Simulation summary

Formula; Space group; Case; Functional; Remark; Ionization potential (IP) [eV]; experiment
trigonal Al3InAs3Sb (11-20); P3m1, #156; 6.2 Å film; GGA-PBEsol; -; 5.18; -
rhombohedral Cd5STe4 (11-20); R3m, #160; 9.0 Å film; HSEsol; -; 5.98; -
orthorhombic TlAg2AsS4 (001); I222, #23; 12.1 Å film; WC; -; 5.27; -
BaSrTe2; P4/mmm; (110) surface, 10.2 Å film; HSE06 hybrid DFT; -; 4.78; -
monoclinic MoCs2O2S2 (001); C2/c, #15; 8.7 Å film; GGA-PBEsol; -; 5.59; -
orthorhombic GaCr2V2Se8 (110); Imm2, #44; 15.1 Å film; HSE06 hybrid DFT; doubtful: this k-mesh is coarse for a metal; 6.08; -
orthorhombic Ga3In2As3Sb2 (100); Imm2, #44; 8.5 Å film; HLE16; -; 5.97; -
monoclinic AlVO3 (100); P21/m, #11; 14.7 Å film; r2SCAN meta-GGA; not the ground state; 4.99; -
AuAlS2; P2/c; (110) surface, 12.6 Å film; optPBE-vdW; -; 6.14; -
monoclinic Sn2CaK2S4 (010); C2/m, #12; 4.0 Å film; r2SCAN meta-GGA; -; 4.75; -
cubic CaF2 (311); Fm-3m, #225; 6.5 Å film; r2SCAN+D4; -; 8.36; CaF2 (Fm-3m): ionisation energy 11.96 eV (printed as work function, Fermi energy plus half the gap)
rhombohedral Mg2SeTe (11-20); R-3m, #166; 12.1 Å film; HISS; -; 5.53; -
PbO; Pnma; sheet, 1 layer; vdW-DF; -; 4.39; -
orthorhombic CdCaBaPAs (100); Cmc21, #36; 8.7 Å film; BEEF-vdW; -; 3.94; -
orthorhombic V2O5 (100); Pmmn, #59; 7.1 Å film; DFT-LDA; -; 7.98; -
monoclinic Cd2Pb4S3Se3 (010); C2/m, #12; 18.5 Å film; DFT-LDA; -; 4.61; -
tetragonal AlSb (100); P42/mnm, #136; 15.0 Å film; BLYP; -; 4.82; AlSb (phase not stated): ionisation energy 5.22 eV (photothreshold)
monoclinic Zr3Sn2Se8 (110); C2/m, #12; 6.7 Å film; HISS; -; 5.84; -
orthorhombic ZnCd2SeTe2 (010); Cmc21, #36; 11.4 Å film; r2SCAN meta-GGA; -; 5.63; -
BeK2Rb2As2; -; film with its surfaces parallel to the (11-20) planes, about 8 Å thick (on the ordered crystal's own axes); HSE06 hybrid DFT; -; 2.97; -
monoclinic Cd2Mg2STe3 (010); Cm, #8; 8.9 Å film; HSE06 hybrid DFT; -; 6.19; -
orthorhombic HfY2O5 (001); Cmcm, #63; 16.1 Å film; r2SCAN meta-GGA; -; 4.55; -
CsZnInCl6; P312; (11-20) surface, 6.5 Å film; r2SCAN meta-GGA; -; 7.74; -
CsVSe2; C2/c; (001) surface, 10.6 Å film; HSE06 hybrid DFT; doubtful: this k-mesh is coarse for a metal; 4.74; -